Computed values

At the DFT-LDA level, Zn2Ta3NbN8 [R-3m] (remark: doubtful: the cell and its end members may not have kept one structure) shows a mixing enthalpy with respect to Fd-3m ZnTa2N4 and Fd-3m ZnNb2N4 of 0.575 meV per atom.